Simulation summary

[PBEsol] tetragonal intermetallic AuAg₂In (space group I4/mmm), neutral gold vacancy defect (VAu), 36-atom cell, from the pure elements: energy of formation = 0.86 eV
[rVV10] monoclinic Ge₂SnF₈ (space group C2/m), sheet, 1 layer: cleavage energy E_cl = 0.28 J/m²
[PBEsol] tetragonal Cu₂PSe₄ (space group I4̄2m): lowest optical phonon frequency at Γ (imaginary shown as negative) = 66.01 cm^-1
[r2SCAN] orthorhombic ordered Si₀.₅Ge₀.₂₅Sn₀.₂₅(110) surface (space group Fmm2), 13.0 Å film, hydrogen-capped: IP = 4.54 eV